DFT results

When Bi2TeSe2 (R-3m) is measured, the formation enthalpy is -128 kJ/mol. We ran PET-OMat-S+D3(BJ) (machine-learned potential) on Bi2TeSe2 (space group C2/m) and found that its ΔHf is -0.35 eV atom⁻¹.

We ran TM on tetragonal Au2InAlSe4 (space group I-4, tetragonal) (remark: doubtful: it includes the strain energy of another functional's geometry) and found that its ΔHf is -0.26 eV atom⁻¹.

We ran GGA-PBEsol on tetragonal HfPd2Al (space group P4/mmm, tetragonal) and found that its ΔHf is -0.79 eV atom⁻¹.

When monoclinic BaSrLa2Zn4Si4 (space group C2/m, monoclinic) is calculated with DFT-LDA (remark: doubtful: it includes the strain energy of another functional's geometry), the ΔHf is -0.54 eV atom⁻¹.

We ran HSE on HfW2S2Se4 (space group P3m1) (remark: doubtful: it includes the strain energy of another functional's geometry) and found that its ΔHf is -0.69 eV atom⁻¹.

When trigonal SrSbAs (space group P3m1, trigonal) is calculated with r²SCAN, the ΔHf is -0.69 eV atom⁻¹.

When NaAgGa2S2Te2 (space group C2) is calculated with r²SCAN+D3(BJ)-ATM, the ΔHf is -0.70 eV atom⁻¹.

When tetragonal Ti8CuAgZn2 (space group I4/mmm, tetragonal) is calculated with r²SCAN, the ΔHf is -0.13 eV atom⁻¹.

We ran MACE-MPA-0 (machine-learned potential) on monoclinic SrIn2O4 (strontium indate) (space group C2, monoclinic) and found that its ΔHf is -2.01 eV atom⁻¹.

We ran SevenNet-l3i5 (machine-learned potential) on rhombohedral CdSiBr6 (space group R-3, rhombohedral) and found that its ΔHf is -0.68 eV atom⁻¹.

We ran PET-OMat-S (machine-learned potential) on WPtGe (space group P4/nmm) and found that its ΔHf is -0.06 eV atom⁻¹.

When orthorhombic Al4HfTiO10 (space group Amm2, orthorhombic) is calculated with BEEF-vdW, the ΔHf is -3.13 eV atom⁻¹.

We ran DFT-LDA on monoclinic AgSr2Br5 (space group C2/c, monoclinic) (remark: doubtful: it includes the strain energy of another functional's geometry) and found that its ΔHf is -2.06 eV atom⁻¹.

We ran r²SCAN on tetragonal Mg2Hf3ZrIn6 (space group I4mm, tetragonal) and found that its ΔHf is -0.22 eV atom⁻¹.

We ran HSE on RuIr7 (space group Fm-3m) and found that its ΔHf is -0.01 eV atom⁻¹.

We ran r²SCAN on hexagonal TaSi (space group P-6m2, hexagonal) and found that its ΔHf is -0.25 eV atom⁻¹.

We ran r²SCAN on cubic IrCu2Al (space group F-43m, cubic) and found that its ΔHf is -0.36 eV atom⁻¹.

We ran GGA-PBEsol on triclinic CrWCl5F (space group P1, triclinic) (remark: not the ground state) and found that its ΔHf is -1.04 eV atom⁻¹.

We ran rMS-RPBEl on MgBe2F6 (space group P-31m) and found that its ΔHf is -2.98 eV atom⁻¹.

We ran optB88-vdW on rhombohedral HgIn4Sb4S (space group R3m, rhombohedral) (remark: doubtful: it includes the strain energy of another functional's geometry) and found that its ΔHf is -0.14 eV atom⁻¹.

When tetragonal Ti2TaZn (space group P4/mmm, tetragonal) is calculated with WC (remark: doubtful: it includes the strain energy of another functional's geometry), the ΔHf is -0.12 eV atom⁻¹.

We ran GGA-PBEsol on tetragonal AgAuAl2S4 (space group I-4, tetragonal) and found that its ΔHf is -0.69 eV atom⁻¹.

When In3Al2P3As2 (space group R3m) is calculated with PET-OMat-S+D3(BJ) (machine-learned potential), the ΔHf is -0.27 eV atom⁻¹.

We ran PET-OMAD-S (machine-learned potential) on tetragonal CdAgPt2In2 (space group P-4m2, tetragonal) and found that its ΔHf is -0.23 eV atom⁻¹.